{"compound": "V_O with NH added, near the amorphous HfO2/amorphous In2O3 interface", "system": "2.0 Å into the amorphous HfO2 from interface 1", "method": "HSE06 hybrid DFT", "remark": "one site in one model; the passivant doesn't stay bonded at the defect; includes a wider rearrangement of the stack; this method missed its lab check", "(+4/+2) charge transition level above the a-In2O3 VBM [eV]": 1.83, "(+2/0) charge transition level above the a-In2O3 VBM [eV]": 1.86}